Calculated properties

GGA-PBE predicts that calcium iridium boride (CaIr4B4) [P42/n, no. 86] has an atomic volume of 12.9 Å³ per atom.